{"formula": "bare titanium (0001) facet", "case": "etch step CHF3(g) → CHF (on 3 Ti) + 2 F (each on 3 Ti) (CHF3 breaking its C-F bond), 1.19 nm² surface cell", "xc": "rev-vdW-DF2//r2SCAN+rVV10", "remark": "not checked against measurements; its electronic state is in doubt; r2SCAN+rVV10's magnetism here may be an artefact", "intrinsic activation energy (relative to the adsorbed reactant) [eV]": 0.31, "energy of the TS referenced to the separated reactants [eV]": 0.13, "reverse activation energy [eV]": 6.96, "overall barrier (largest rise from any state to a later one) [eV]": 0.31}
{"formula": "the gas-phase dissociative ionization e⁻ + CH2SiH3 → SiH3CH + H⁺ + 2 e⁻", "case": "parent molecule: silylmethyl radical", "xc": "ωB97M-V//ωB97X-D3(BJ)", "remark": "not checked against measurements", "thermodynamic energy threshold E_thr at 0 K [eV]": 17.83}